First-principles data

## otherwise H-covered Si(001)-2×1, band of the Si-Cl stretch of Cl bonded to Si (2 modes per cell) at the reacting site after the step SiH2Cl2(g) → SiH2Cl* + Cl* (at the two atoms of one dimer (bare Si and bare Sn)), 2.4 nm² cell
r²SCAN+rVV10 results
remark: the product may have lower forms
harmonic vibrational frequency (intensity-weighted average): 534 cm⁻¹
vibrational wavenumber in the harmonic approximation with hydrogen exchanged for deuterium: 522 cm⁻¹

## hydroxylated monoclinic HfO2(-111) with terminal and bridging OH densities of 2.3 and 2.3 nm⁻² respectively, band of the antisymmetric C-O stretch of O bonded to C and Hf (one mode per cell) at the reacting site after the step OH* + CF3COOH → O2CCF3* + H2O, simulation cell of 1.3 nm²
DFT-PBEsol results
remark: such values missed their lab check in r2SCAN+rVV10; the product may have lower forms
ω_harm: 1633 cm⁻¹

## InGaZnO4 (P2/m), Al–O complex (Al_Ga–O_i), Ga and Zn ordered in rows, charge +2, C1 symmetry, local vibrational mode: the 3rd highest of 5, an asymmetric O-O-O stretch
PBEsol at r²SCAN's lattice results
remark: its lab check passed, but had no case like this
harmonic vibrational wavenumber: 719 cm⁻¹

## β-Si3N4(0001) with 6.0 NH2 and 6.0 NH per nm², band of the bend of NH bonded to two Si (mixed with the torsion of NH2 bonded to Si; the 4th highest in wavenumber of 4 such; one mode per cell) at the reacting site before the step N-HfCl3* + NH3 → N-HfCl2(NH2)* + HCl (earlier: HfCl4 binds at N-H and loses Cl as HCl), 1.5 nm² cell
rev-vdW-DF2 results
remark: such values missed their lab check in r2SCAN+rVV10
ω_harm: 679 cm⁻¹

## 2H-WSe2, N–Ta complex (N_Se–Ta_W), 2H polytype, at the measured lattice, charge -1, Cs symmetry, local vibrational mode: the 2nd highest of 4
DFT-r2SCAN results
harmonic vibrational wavenumber: 588 cm⁻¹
harmonic vibrational frequency with the defect's ¹⁴N replaced by ¹⁵N: 569 cm⁻¹

## gaseous SiF(SH)⁺, doublet, cation of: fluoro(sulfanyl)silicon
ωB97X-D3(BJ) results
mode 1 harmonic frequency (6 modes sorted low to high): 214 cm⁻¹
mode 2 harmonic frequency (6 modes sorted low to high): 322 cm⁻¹
mode 3 harmonic frequency (6 modes sorted low to high): 554 cm⁻¹
mode 4 harmonic frequency (6 modes sorted low to high): 798 cm⁻¹
mode 5 harmonic frequency (6 modes sorted low to high): 1019 cm⁻¹
mode 6 harmonic frequency (6 modes sorted low to high): 2684 cm⁻¹

## dimerized Ge(100) slab (2×1 reconstruction, one terminal H per dimer atom), band of the rock of CH3 bonded to Si (mixed with the antisymmetric Si-C stretch of CH3 bonded to Si; the 3rd highest in wavenumber of 3 such; 3 modes per cell) at the reacting site after the step Ge-H* + SiMe3(NMe2) → Ge-SiMe3* + HNMe2, simulation cell of 1.3 nm²
r²SCAN+rVV10 results
remark: the product may have lower forms
harmonic vibrational frequency (intensity-weighted average): 695 cm⁻¹
vibrational wavenumber in the harmonic approximation with hydrogen exchanged for deuterium: 545 cm⁻¹

## HfZrO4 (Pc), vacancy–H complex (Vac_O–H_i), polar orthorhombic phase, Hf and Zr in alternate (001) planes, charge +1, at a 3-fold site of O, C1 symmetry, local vibrational mode: the highest of 3
RPBE at r²SCAN's lattice results
remark: the H fills the vacancy; the structure may be metastable in r2SCAN
harmonic vibrational wavenumber: 1305 cm⁻¹

## alpha-cristobalite SiO2 (101) surface carrying 4.9 × 10¹⁴ single silanols/cm², loss peak (mostly the O-H stretch of weakly hydrogen-bonded OH bonded to Si) in the infrared difference spectrum (after less before, reacting groups only, field normal to the surface, 20 cm-1 line width) of the step O-H* + Hf(OMe)4 → O-Hf(OMe)3* + MeOH, simulation cell of 1.6 nm²
r²SCAN+rVV10 results
remark: such values missed their lab check in r2SCAN+rVV10; the product may have lower forms
ω_harm: 3697 cm⁻¹

## GaN, In–H complex (In_Ga–H_i), charge -1, Cs symmetry, local vibrational mode: the highest of 3, mainly a stretch of In-H
DFT-r2SCAN results
harmonic vibrational wavenumber: 1509 cm⁻¹
harmonic vibrational frequency (72-site supercell, single k-point): 1521 cm⁻¹
harmonic LVM frequency ω after D-for-H substitution at the defect: 1087 cm⁻¹

## beta-Ga2O3 (C2/m), Li on Ga's site next to N on O's site, charge 0, at a 6-fold site of Ga and a 3-fold site of O, C1 symmetry, local vibrational mode: the only one, mainly a stretch of O-N
HSE06 at r²SCAN's lattice results
remark: its lab check passed, but had no case like this
harmonic vibrational wavenumber: 1157 cm⁻¹

## bixbyite In2O3, N–Si complex (N_O–Si_In), charge 0, C1 symmetry, local vibrational mode: the 5th highest of 7 found about its light atoms
DFT-r2SCAN results
remark: its lab check passed, but had no case like this; the structure may be metastable in r2SCAN
harmonic vibrational wavenumber: 666 cm⁻¹
harmonic vibrational frequency with the defect's ¹⁴N replaced by ¹⁵N: 665 cm⁻¹
harmonic frequency with the defect's ²⁸Si replaced by ³⁰Si: 662 cm⁻¹